At the MACE-MPA-0 (machine-learned potential) level, Zn₂TaTi (#123) (remark: without LO-TO splitting) shows a highest phonon wavenumber at q = 0 (without LO–TO splitting) of 218 1/cm.